Simulation summary

Task: estimate the HSE06 result for a fluorine atom occupying an oxygen lattice site next to a sulfur atom occupying an oxygen lattice site in monoclinic hafnium oxide in No. 14 (net charge 0, electron spin 1/2, host O sites with 3 bonds to Hf averaging 2.08 Å and 3 averaging 2.08 Å, symmetry close to C1) (remark: this charge is never the stable one).
Answer: net spin on all the F atoms 0.05 electrons, net spin on all the Hf atoms 0.66 electrons, net spin on all the O atoms 0.28 electrons and net spin on all the S atoms 0.02 electrons

Task: estimate the r²SCAN on HSE06 geometries result for a fluorine atom occupying an oxygen lattice site next to an iron atom occupying a gallium lattice site in beta-gallium oxide (charge 0, spin 2, on the O site with 3 Ga at a mean 1.91 Å and the Ga site with 6 O at a mean 2.00 Å, about C1 symmetry).
Answer: net spin on all the F atoms 0.03 electrons, net spin on all the Fe atoms 3.65 electrons, net spin on all the Ga atoms 0.02 electrons and net spin on all the O atoms 0.30 electrons